{"compound": "melt-quenched amorphous 78.8HfO2·21.2Al2O3", "method": "r²SCAN+rVV10", "remark": "a learned potential made the glass", "density ρ [g/cm3]": 7.683, "modulus of elasticity in tension [GPa]": 156, "mean number of nearest neighbours around a cation": 5.75, "mean bond distance [Å]": 2.020, "formation energy per atom [eV atom⁻¹]": -3.56}
{"compound": "a-Co66Ta6B28", "method": "r2SCAN", "remark": "a learned potential made the glass", "density ρ [g/cm3]": 9.082, "⟨CN⟩": 11.9, "mean bond distance [Å]": 2.391, "formation energy per atom [eV atom⁻¹]": -0.0450}
{"compound": "amorphous Co53Fe27B20", "method": "r2SCAN", "remark": "a learned potential made the glass", "density ρ [g/cm3]": 7.996, "⟨CN⟩": 12.2, "mean bond distance [Å]": 2.426, "formation energy per atom [eV atom⁻¹]": 0.00582}
{"compound": "amorphous As5Se65Te30", "method": "r²SCAN+rVV10", "remark": "a learned potential made the glass", "density ρ [g/cm3]": 4.806, "modulus of elasticity in tension [GPa]": 15.5, "⟨CN⟩": 2.14, "mean bond distance [Å]": 2.521, "formation energy per atom [eV atom⁻¹]": 0.0840}